compound; space group; method; remark; result; expt.
MnNi4Cl10; C2/m; r²SCAN+U; the magnetic order is undecided; "largest atomic moment 4.48 μB; magnetisation 0.00 T; lead of parallel spins over the best other order 0.0 meV per magnetic atom"; -
Eu2ON; P4/mmm; r²SCAN; -; "largest atomic moment 6.47 μB; magnetisation 2.36 T; size of the spin polarisation at Fermi level 100 %; lead of parallel spins over the best other order 39 meV per magnetic atom"; -
FePd; R-3m; r²SCAN; -; "largest atomic moment 3.21 μB; magnetisation 1.43 T; size of the spin polarisation at Fermi level 70 %; lead of parallel spins over the best other order 59 meV per magnetic atom"; "FePd (L1_0, P4/mmm): saturation magnetisation = 1.382 T (298 K); FePd (P4/mmm): ordered moment = 2.9 μB (for Fe, neutron diffraction)"
MnBe2F6; C2/c; r²SCAN+U; the magnetic order is undecided; "largest atomic moment 4.19 μB; magnetisation 0.55 T; lead of parallel spins over the best other order 0.0 meV per magnetic atom"; -
tricobalt tetrasulfide; P-3m1; r²SCAN; -; "largest atomic moment 1.59 μB; magnetisation 0.33 T; size of the spin polarisation at Fermi level 81 %; lead of parallel spins over the best other order 18 meV per magnetic atom"; -
CuLa2O3F2; Cccm; r²SCAN; -; "largest atomic moment 0.53 μB; magnetisation 0.00 T; lead of parallel spins over the best other order -107 meV per magnetic atom"; -
Tl2ReO2F4; C2/m; r²SCAN+rVV10; -; "largest atomic moment 0.43 μB; magnetisation 0.00 T; lead of parallel spins over the best other order -1 meV per magnetic atom"; -
TiMn2O5; P-1; r²SCAN+U; the magnetic order is undecided; "largest atomic moment 3.33 μB; magnetisation 0.00 T; lead of parallel spins over the best other order -7.6 meV per magnetic atom"; -
AlMnCrC; P63mc; GGA-PBEsol; -; "largest atomic moment 1.53 μB; magnetisation 0.52 T; size of the spin polarisation at Fermi level 55 %; lead of parallel spins over the best other order 11 meV per magnetic atom"; -
Fe2H; Pnnm; GGA-PBE; -; "largest atomic moment 1.61 μB; magnetisation 0.00 T; size of the spin polarisation at Fermi level 0.0 %; lead of parallel spins over the best other order -2 meV per magnetic atom"; -
Cr2CsF6; Imma; r²SCAN+U; the magnetic order is undecided; "largest atomic moment 3.08 μB; magnetisation 0.56 T; lead of parallel spins over the best other order 3 meV per magnetic atom"; -
AuPtCr2; Cmmm; GGA-PBE; -; "largest atomic moment 2.99 μB; magnetisation 0.00 T; size of the spin polarisation at Fermi level 0.0 %; lead of parallel spins over the best other order -505 meV per magnetic atom"; -
CoBr2; I-42d; r²SCAN+U; -; "largest atomic moment 2.59 μB; magnetisation 0.00 T; lead of parallel spins over the best other order -24 meV per magnetic atom"; CoBr2 (hexagonal, P-3m1): ordered moment = 2.8 μB (for Co, neutron diffraction)
Fe2Ti4Ge3; Amm2; GGA-PBE; -; "largest atomic moment 1.67 μB; magnetisation 0.00 T; size of the spin polarisation at Fermi level 0.0 %; lead of parallel spins over the best other order -15 meV per magnetic atom"; -
MnYGe; P4/nmm; r²SCAN; -; "largest atomic moment 3.78 μB; magnetisation 0.00 T; size of the spin polarisation at Fermi level 0.0 %; lead of parallel spins over the best other order -115 meV per magnetic atom"; -
Pt3EuB; Fd-3m; r²SCAN; -; "largest atomic moment 6.61 μB; magnetisation 0.88 T; size of the spin polarisation at Fermi level 58 %; lead of parallel spins over the best other order 8 meV per magnetic atom"; -